compound; space group; case; functional; remark; result
orthorhombic HfTi₅Ga₆; Immm; (001) surface, film thickness 17.9 Å; HISS; doubtful: it includes the strain energy of another functional's geometry; surface energy σ 1.89 J m-2
HgZnTe2; Pmn21; Bi substituting for Te (next to 3 Hg and 1 Zn), 1 in 16; SevenNet-l3i5 (machine-learned potential); -; energy of substitution 0.82 eV
β-Mn-type Mo₃Al₂C; -; Hg incorporated on the Al sublattice, 1 in every 8 substituted; PET-MAD-S 1.6 (machine-learned potential); -; energy of substitution 1.33 eV
monoclinic In₅N₂AsSb₂; Cm; -; r2SCAN meta-GGA; -; "lattice parameter a 13.78 angstrom; unit-cell edge length b 4.049 angstrom; c-axis length 10.18 angstrom; mass density 6.229 g/cc; mean NN distance 2.357 angstrom; β angle of the conventional unit cell 120.2 degrees"